DFT results

Formula & System & Functional & Remark & Thermodynamically stable charge state for all Fermi levels in the gap of amorphous In3GaZn2O8 [e] \\
\hline
substitutional Ga on an Al site near the amorphous Al2O3/amorphous In3GaZn2O8 interface & 5.1 Å into the amorphous Al2O3 from interface 1, at a site bonded to 5 O & r²SCAN & one site in one model; shallow levels aren't counted & 0.00 \\
substitutional Hf on an In site near the amorphous HfO2/amorphous In3GaZn2O8 interface & 4.6 Å into the amorphous In3GaZn2O8 from interface 1, at a site bonded to 6 O & HSE & one site in one model; shallow levels aren't counted & 1 \\